DFT results

* SiO<sub>2</sub> (P6<sub>4</sub>22): HSE06@PBE calculated band gap 7.45 eV; vs experiment: SiO2 (quartz, P3121): band gap 9.0 eV (approximate)
* Ge<sub>2</sub>BiSb<sub>3</sub>Te<sub>8</sub> (Cm), 3 GPa: LDA calculated band gap 0.00 eV
* SbScS<sub>2</sub>Te (Imm2): r2SCAN+rVV10 calculated band gap 0.64 eV
* ZnGeN<sub>2</sub> (R3m), biaxial ε<sub>∥</sub> = +0.8%, (0001) plane: LDA calculated band gap 0.00 eV; vs experiment: unstrained ZnGeN2 (Pna21): band gap 3.2 eV
* EuZrO2Cl2 (P4mm): PBEsol calculated band gap 0.00 eV
* PbSi<sub>4</sub>C<sub>4</sub>Sn (P3m1), biaxial ε<sub>∥</sub> = +2.4%, (0001) plane: rSCAN calculated band gap 0.00 eV
* rock-salt SrS: PBE+SOC calculated band gap 2.43 eV; vs experiment: band gap 4.1 eV (298 K)
* WO3 (Pm-3m), +0.8% biaxial strain in the (110) plane: HSEsol calculated band gap 1.61 eV; vs experiment: unstrained WO3 (P21/c): band gap 2.6 eV